Simulation summary

bare (110) face of tungsten, W(CO)6 adsorbed on a full inhibitor layer of aniline (bound by aniline → C6H6N* + ½ H2; 2.7 per nm²), less one molecule per cell,, 1.48 nm² slab cell, gas phase at 10 Pa
functional: transition-state theory on r²SCAN+rVV10
remark: not checked against measurements; with estimated vibrations
log10 of the equilibrium fractional coverage of the molecular (non-dissociated) precursor state at 250 °C, ignoring its reactions: -9.9

amorphous TiO2 with 4.1 OH per nm², carrying the product of O-H* + RuCpEt(CO)2 → O-Ru(C5H5)(CO)2* + C2H6, H2 adsorbed, 1.46 nm² cell, gas at 10 Pa
functional: transition-state theory on ωB97M-V//r²SCAN+rVV10
remark: not checked against measurements; one patch of a glass that a learned potential made
log10 of the equilibrium fractional coverage of the molecular (non-dissociated) precursor state at 250 °C, ignoring its reactions: -7.8

Si0.5Ge0.5(100)-(2×1), with one H on each dimer atom, reaction Ge-H* + HfCp(NMe2)3 → Ge-Hf(C5H5)(NMe2)2* + HNMe2 (HfCp(NMe2)3 = (cyclopentadienyl)tris(dimethylamido)hafnium), 1.22 nm² cell, gas at 10 Pa
functional: transition-state theory on r²SCAN+rVV10
remark: this method missed its lab check on sticking probabilities; one random arrangement of the alloy
common logarithm of the net per-site reaction rate in s⁻¹ at 150 °C, competition from other reactions ignored: 1.4
common logarithm of the net per-site reaction rate in s⁻¹ at 250 °C, competition from other reactions ignored: 0.6
common logarithm of the net per-site reaction rate in s⁻¹ at 350 °C, competition from other reactions ignored: 0.1
common logarithm of the net per-site reaction rate in s⁻¹ at 450 °C, competition from other reactions ignored: -0.2

amorphous MoO3 with 4.1 OH per nm² (a model of molybdenum's native oxide), carrying the product of O-H* + Mo(NMe2)4 → O-Mo(NMe2)3* + HNMe2, H2 adsorbed, 1.46 nm² supercell
functional: r²SCAN+rVV10
remark: includes a rearrangement of the surface; its electronic state is in doubt; one patch of a glass that a learned potential made; the precursor's own reaction is doubtful
change in the cell's dipole moment on adsorption (positive if its positive end points outward): 0.24 e Å
ΔE_ZPE of adsorption: 0.14 eV
entropy of adsorption in the harmonic approximation at 250 °C and 1 bar: -121 J/(mol K)